Computed values

Calculations on a Zn atom (bonded to 4 O; 2.89 Å from the defect) at interstitial H (charge +1; as a hydroxyl; nearest metals In at 2.5 Å, In at 2.6 Å, In at 2.7 Å, Zn at 2.9 Å and Ga at 3.2 Å) in amorphous InGaZnO4 of low density (4.75 g/cm³) with LAK on r2SCAN geometries (remark: such values missed their lab check; a learned potential made the glass) yield a quadrupole coupling C_Q of ⁶⁷Zn of 34.0 MHz.